Computed values

Compound; Case; Functional; Remark; Forward barrier from the adsorbed state [eV]; Transition-state energy relative to the separated reactants [eV]; E(TS) − E(adsorbed products) [eV]
α-cristobalite SiO2(101) with 4.9 single silanols per nm²; "reaction O-SiH3* + tBuOH → O-SiH2(OtBu)* + H2 (co-reactant's ligand exchange; following O-H* + SiH3(NiPr2) → O-SiH3* + HNiPr2; the grafted Si is bonded to one O of the surface), 1.63 nm² cell"; RPBE//r2SCAN+rVV10; "r2SCAN+rVV10 missed its lab check on barriers; a higher saddle may lie on the way"; 1.86; 1.52; 2.12